* tantalum disulfide/platinum ditelluride monolayer junction: r2SCAN+rVV10 unrelaxed work of separation 0.360 J/m², spacing 3.232 Å, work function of the contact 6.137 eV, change of vacuum level on adding the sheet -1.201 eV
* scandium dihydride/c-BN (001) interface: r²SCAN interface energy 2.47 J/m²